Simulation summary

compound & theory & equibiaxial mismatch strain ε$_{xx}$ = ε$_{yy}$ relative to the film's own fcc (111) (tensile > 0) [%] \\
\hline
pseudomorphic Pd on Ru(0001) & r²SCAN+rVV10 & -2.0 \\
pseudomorphic Ir on TiN(111) with a full monolayer of O on the next N sites & r²SCAN+rVV10 & 10.2 \\